Simulation summary

Formula & System & Functional & Remark & Result \\
\hline
Si substituting for Al at the Σ11 (113)[1-10] symmetric tilt grain boundary in L12 Al3Sc & GB solute coverage = 1.81 atoms nm⁻² & PBEsol + Landauer transport & the same calculation in r2SCAN missed its lab check on pure metals' clean boundaries; may not be converged & solute-induced increase in specific grain boundary resistance -0.010 fΩ m²; RA product 1.71 fΩ m²; electron reflection coefficient R (mean) 49.5 %; Landauer G/A 0.2903 ×10¹⁵ S/m² \\
interstitial C atom at the asymmetric 53° (12 -10 -2 3)/(-4 -6 10 13) GB in hcp Ru & MLIP stability rank 90/123 (rank 1 most stable), solute coverage 0.77 atoms/nm² & LAK + Landauer transport & the same calculation in r2SCAN missed its lab check on pure metals' clean boundaries & solute-induced increase in specific grain boundary resistance 0.022 fΩ m²; RA product 0.818 fΩ m²; mean grain-boundary reflection probability for electrons from the (12 -10 -2 3) grain 52.9 %; mean grain-boundary reflection probability for electrons from the (-4 -6 10 13) grain 60.0 %; Landauer G/A 0.6910 ×10¹⁵ S/m² \\
Al at the Σ17 (410)[001] symmetric tilt grain boundary in fcc Cu & solute in place of Cu, solute density per area 3.79 nm⁻² & LAK + Landauer transport & the same calculation in r2SCAN missed its lab check on pure metals' clean boundaries; may not be converged & solute-induced increase in specific grain boundary resistance 0.054 fΩ m²; RA product 0.187 fΩ m²; electron reflection coefficient R (mean) 17.5 %; Landauer G/A 0.9352 ×10¹⁵ S/m² \\
RuAl (CsCl structure) Σ3 (112)[1-10] STGB containing Ta substituted for Ru & GB solute coverage = 2.29 atoms nm⁻² & r²SCAN + Landauer transport & this method missed its lab check on pure metals' clean boundaries; the solute changed the boundary's structure; may not be converged & solute-induced increase in specific grain boundary resistance 0.422 fΩ m²; RA product 1.08 fΩ m²; electron reflection coefficient R (mean) 59.6 %; Landauer G/A 0.5530 ×10¹⁵ S/m² \\
silicon at the symmetric [-111] tilt boundary Σ13 (431) of bcc molybdenum & solute in place of Mo, solute density per area 0.99 nm⁻² & PBEsol + Landauer transport & the same calculation in r2SCAN missed its lab check on pure metals' clean boundaries; may not be converged & solute-induced increase in specific grain boundary resistance 0.076 fΩ m²; RA product 0.847 fΩ m²; electron reflection coefficient R (mean) 51.0 %; Landauer G/A 0.6022 ×10¹⁵ S/m² \\
Cu substituting for Si at the Σ11 (113)[1-10] symmetric tilt grain boundary in fluorite CoSi2 & 2.13 solute atoms per nm² & LAK + Landauer transport & the same calculation in r2SCAN missed its lab check on pure metals' clean boundaries; may not be converged & solute-induced increase in specific grain boundary resistance -0.4 fΩ m²; RA product 1.67 fΩ m²; electron reflection coefficient R (mean) 57.0 %; Landauer G/A 0.3420 ×10¹⁵ S/m² \\
Sn substituting for Ni at the Σ5 (310)[001] symmetric tilt grain boundary in CsCl-type NiAl & 3.86 solute atoms per nm² & r²SCAN + Landauer transport & this method missed its lab check on pure metals' clean boundaries; the solute changed the boundary's structure; may not be converged & solute-induced increase in specific grain boundary resistance 0.349 fΩ m²; RA product 0.924 fΩ m²; electron reflection coefficient R (mean) 48.0 %; Landauer G/A 0.5200 ×10¹⁵ S/m² \\
fluorine at a Σ3 (112)[1-10] symmetrical tilt grain boundary in face-centered cubic rhodium & solute in place of Rh, solute density per area 5.65 nm⁻² & LAK + Landauer transport & the same calculation in r2SCAN missed its lab check on pure metals' clean boundaries; may not be converged & solute-induced increase in specific grain boundary resistance 0.274 fΩ m²; RA product 0.622 fΩ m²; electron reflection coefficient R (mean) 59.2 %; Landauer G/A 0.9519 ×10¹⁵ S/m² \\